Calculated properties

HSE run on CsRbMg2As2 (space group P4mm, #99), with the lattice vectors of CsRbMg2P2 finished: calculated smallest direct gap = 2.151 eV
DD-r2SCANH run on Ag2HgCl3I (space group P1) finished: calculated smallest direct gap = 3.611 eV
DD-RSH-CAM run on Sr2Pb4Te5S (space group C2/m, #12), with the lattice vectors of Sr2Sn4Te5S finished: calculated smallest direct gap = 1.649 eV
HSE run on MgCu2GeSeTe3 (space group Cm), on the lattice of MgCu2SiSeTe3 finished: calculated smallest direct gap = 1.093 eV
CAM-B3LYP run on InAl4As2Sb3 (space group Cm, #8), ε = +2% along [010], all other strain components zero finished: calculated smallest direct gap = 4.263 eV
PBE0 run on B4P3Sb (space group Amm2, #38), +0.75% uniaxial deformation along [100] finished: calculated smallest direct gap = 2.018 eV
DD-RSH-CAM run on NaAgF2 (space group P21/m, #11), -1% uniaxial deformation along [100] finished: calculated smallest direct gap = 6.093 eV
HSE run on RbKZn2Sb2 (space group P-3m1, #164) finished: calculated smallest direct gap = 1.175 eV